DFT results

Crystal, System, Functional, Remark, "q(E_F = E_VBM), Si [e]", Stable charge state at the Si CBM [e]
SiO₂ on a Si(001) substrate (model #2), "Si dangling bond (backed by three Si, a centre of the Pb family) near the interface, 1.3 angstroms inside the silicon from interface 2", TASK, one site in one model; shallow levels aren't counted, 0.00, -1